1. Au₅SnY₆(010) surface (space group Cmmm), 15.2 Å slab: r²SCAN+D3(BJ) vacuum work function 3.42 eV
2. Sb₃Se₄ (space group C2/m), freestanding sheet, 1-layer slab: BEEF-vdW vacuum work function 4.87 eV